First-principles data

PBEsol on HSE06 bands + SOC predicts that p-type carriers in ordered Ga₀.₂₅Al₀.₇₅N in Cm has a highest phonon energy ħω_max of 110 meV.
r²SCAN gives Sc₇P₃ in P6₃mc a calculated band gap of 0.00 eV.
r²SCAN gives Y6ScSe8 in Fm-3m a resistivity ρ at 300 K of 38.0 μΩ·cm.
r²SCAN predicts that Mg2Pb in Fm-3m (at 300 K) has a phonon thermal conductivity of 7.2 W/(m·K), a lattice thermal conductivity without isotope scattering of 7.4 W/(m·K), a lattice contribution to the thermal conductivity with 100 nm grains of 4.8 W/(m·K), a phononic thermal diffusivity of 4.9 mm²/s, a CV/V of 1.48 MJ/(m³ K) and a Cv-weighted anharmonic phonon linewidth as % of frequency of 1.3.